Computed values

| Compound | Space group | System | Theory | Remark | Result |
|---|---|---|---|---|---|
| HfAgGe2 | P4/nmm | - | hybrid DFT (HSE06) | - | N(E) within ~0.4 eV of EF 0.324 states/eV per atom |
| InAlPSb | Pmm2 | neutral point defect V_In (site 1 of 3), 24 atoms per supercell | DFT (PBEsol) | - | theoretical highest occupied to lowest unoccupied eigenvalue gap 0.000 eV |
| CoAgCu5 | R3m | (11-20)-oriented surface, film thickness 5.2 Å | DFT (PBEsol) | - | γ_surf 1.72 J m-2 |
| Mg4Hf4Cu3AgZn4 | P-43m | - | optB86b-vdW | doubtful: it includes the strain energy of another functional's geometry | heat of formation -0.15 eV atom⁻¹ |
| Ba4SnS5 | I4/m | - | DFT (PBEsol) | - | threshold energy for strong absorption (10 per micrometer) 1.675 eV; real refractive index (589 nm) 2.632; real refractive index (193 nm) 1.956; k (193 nm) 1.635 |
| Rh5Ge2Si | Pbam | (100)-oriented surface, film thickness 10.7 Å | DFT (r2SCAN) | - | work function φ 4.53 eV |
| CoNiInSb | P21 | (001)-oriented surface, film thickness 15.3 Å | r2SCAN+rVV10 | - | γ_surf 0.79 J m-2 |
| Ca6RhPt | P-31c | neutral Pt vacancy, 32-atom cell, from the pure elements | PET-MAD-S 1.6 (machine-learned potential) | - | formation energy E_f 2.15 eV |
| Ag6ZnSn2 | Immm | neutral point defect Zn_Ag (11-fold site), 27 atoms per supercell | rMS-RPBEl | - | N(E) within ~0.4 eV of EF 0.311 states/eV per atom |
| Co3PdNi2 | P4/mmm | (101)-oriented surface, film thickness 7.3 Å | vdW-DF2 | doubtful: it includes the strain energy of another functional's geometry | γ_surf 1.65 J m-2 |
| L13 Pt3Cu | - | neutral point defect Cu_Pt (next to 4 Cu and 8 Pt), 32 atoms per supercell | HISS | - | N(E) within ~0.4 eV of EF 0.548 states/eV per atom |
| LaAuGa2 | Cmcm | - | DFT (PBEsol) | - | compression modulus 91 GPa |
| Hf3ZrC4 | Pm-3m | - | DFT (PBEsol) | doubtful: the k-mesh, or the interpolation on it, may be too coarse | N(E) within ~0.4 eV of EF 0.098 states/eV per atom |
| ZrRhPdAu | Pmmm | neutral point defect Au_Pd, 32-atom supercell, referenced to the pure elements | hybrid DFT (HSE06) | doubtful: it includes the strain energy of another functional's geometry | formation energy E_f 1.49 eV |
| MgPt8 | I4/mmm | (110)-oriented surface, film thickness 11.7 Å | HISS | doubtful: it includes the strain energy of another functional's geometry | γ_surf 2.03 J m-2 |
| FePdSb4 | P21/c | (010)-oriented surface, film thickness 9.5 Å | hybrid DFT (HSE06) | doubtful: the cells may differ in a second way, such as a distortion that only some of them made, so their differences needn't come from the stated change | work function φ 4.55 eV |